Computed values

## Pd4Ge (P-1, no. 2)
DFT (r2SCAN) results
stiffness coefficient c11: 218 GPa
stiffness coefficient c12: 137 GPa
stiffness coefficient c13: 142 GPa
stiffness coefficient c22: 198 GPa
stiffness coefficient c23: 132 GPa
stiffness coefficient c33: 247 GPa

## BaCaPd8B2 (P6/mmm, no. 191)
DFT (r2SCAN) results
stiffness coefficient c11: 189 GPa
stiffness coefficient c12: 96.9 GPa
stiffness coefficient c13: 79.4 GPa
stiffness coefficient c33: 221 GPa
stiffness coefficient c44: 40.9 GPa

## UWB4 (Pbam)
DFT (r2SCAN) results
stiffness coefficient c11: 497 GPa
stiffness coefficient c12: 66.1 GPa
stiffness coefficient c13: 153 GPa
stiffness coefficient c22: 520 GPa
stiffness coefficient c23: 157 GPa
stiffness coefficient c33: 406 GPa

## La2(C4O4)(SO4)2·4H2O (P21/c)
r2SCAN+rVV10 results
stiffness coefficient c11: 90.4 GPa
stiffness coefficient c12: 36.1 GPa
stiffness coefficient c13: 34.1 GPa
stiffness coefficient c22: 77.1 GPa
stiffness coefficient c23: 40.0 GPa
stiffness coefficient c33: 94.1 GPa

## C15H12F2O2 (P-1, no. 2)
r2SCAN+rVV10 results
stiffness coefficient c45: -0.7 GPa
stiffness coefficient c46: -0.5 GPa
stiffness coefficient c56: 0.0 GPa

## Hf4NbC5 (R-3m, no. 166)
DFT (r2SCAN) results
stiffness coefficient c11: 528 GPa
stiffness coefficient c12: 121 GPa
stiffness coefficient c13: 129 GPa
stiffness coefficient c33: 519 GPa
stiffness coefficient c44: 209 GPa
stiffness coefficient c14: 12.4 GPa

## La4Pd12Cu (Im-3m, no. 229)
DFT (r2SCAN) results
stiffness coefficient c11: 169 GPa
stiffness coefficient c12: 96.1 GPa
stiffness coefficient c44: 30.9 GPa

## Ca3La2Mg4 (P-3m1, no. 164)
DFT (r2SCAN) results
stiffness coefficient c11: 56.9 GPa
stiffness coefficient c12: 16.6 GPa
stiffness coefficient c13: 11.7 GPa
stiffness coefficient c33: 57.2 GPa
stiffness coefficient c44: 13.5 GPa
stiffness coefficient c14: -9.7 GPa